## ZnGeO3 (zinc metagermanate) (C2/c, monoclinic)
r²SCAN results
cv at 298 K: 0.500 J g⁻¹ K⁻¹

## rubidium scandium telluride RbSc5Te8 (C2/m, monoclinic)
r²SCAN+rVV10 results
cv at 298 K: 0.252 J g⁻¹ K⁻¹

## FeCO3 (ferrous carbonate) (C2/c, monoclinic)
r²SCAN+U results
cv at 298 K: 0.672 J g⁻¹ K⁻¹

## cesium thallium cadmium chloride CsTl2CdCl5 (I4/mcm, tetragonal)
r²SCAN+rVV10 results
cv at 298 K: 0.262 J g⁻¹ K⁻¹

## sodium gadolinium chloride NaGdCl4 (P-1, triclinic)
r²SCAN+rVV10 results
cv at 298 K: 0.441 J g⁻¹ K⁻¹

## Mg3N2 (magnesium nitride) (R-3c, rhombohedral)
r²SCAN results
cv at 298 K: 0.922 J g⁻¹ K⁻¹

## Mg3ZnO4 (Cm)
r²SCAN results
cv at 298 K: 0.730 J g⁻¹ K⁻¹

## CsMgPO4 (cesium magnesium phosphate) (P2_1/c, monoclinic)
r²SCAN results
cv at 298 K: 0.482 J g⁻¹ K⁻¹